Calculations on the Mo impurity in the coherent twin boundary (Σ3 [1-10](111) symmetric tilt) of FCC Cu (substituting for Cu, 1.51 solute atoms per nm²) with r2SCAN (remark: the solute's site lies off the boundary plane) yield a minimum Mo-Cu distance of 2.57 Å, a Bader partial charge on the Mo solute of 0.57 e and an expansion normal to the boundary relative to the clean boundary of 0.04 Å.